DFT results

Ti2PtNiCu2Al2 [P-4m2, No. 115]; SevenNet-l3i5 (machine-learned potential); bulk modulus K 154 GPa
LaPd5Al4 [P4/mmm]; r2SCAN; average volume per atom 15.9 Å³ per atom
LiRhSi2O6 [R3, No. 146]; CHGNet 0.3.0 (machine-learned potential); G_VRH 87.95 GPa; E_Hill 228.1 GPa; elastic tensor component C11 345.8 GPa; elastic tensor component C12 143.9 GPa; elastic tensor component C13 100.1 GPa; elastic tensor component C33 310.6 GPa
IrPt2PdSi4 [Pm, No. 6]; PBEsol; lattice parameter along the a axis 5.490 Å; cell parameter along the b axis 3.559 Å; lattice parameter c 5.973 Å; theoretical density 11.40 g cm⁻³; ⟨dNN⟩ 2.409 Å; cell angle beta (conventional cell) 90.37 °
NaCl-type CeN, ε_biax = +1% in the (111) plane, all other strains zero; r2SCAN; avg. Fermi velocity vF 2.175 10⁵ m/s; strain energy 3.006 meV/atom; average in-plane stress (tensile positive) 3.561 GPa
SrNa2S2 [I4/mmm, No. 139]; rMGGAC (remark: doubtful); electron band mass 0.61 m₀
LiNa2AgO2 [I4/mmm]; MACE-MPA-0 (machine-learned potential); G_VRH 26.58 GPa; E_Hill 65.27 GPa; elastic tensor component C11 63.10 GPa; elastic tensor component C12 16.18 GPa; elastic tensor component C13 8.87 GPa; elastic tensor component C33 205.7 GPa
FeO4 [I-42m]; evGW0@r2SCAN; calculated bandgap 4.04 eV
Sr3SiS [Pm-3m]; HSE06; calculated minimum direct band gap 0.444 eV
rhombohedral S [R-3]; LDA (remark: doubtful); electron band mass 0.64 m₀
Ta4ReWTiMn [Pmm2, No. 25]; r2SCAN; average volume per atom 16.1 Å³ per atom
HfCo8 [I4/mmm, No. 139]; r2SCAN; theoretical density 10.20 g cm⁻³; ⟨dNN⟩ 2.394 Å; lattice parameter along the a axis 7.695 Å; lattice parameter c 3.575 Å; ⟨d⟩ from the Co site to its 12 NNs 2.543 Å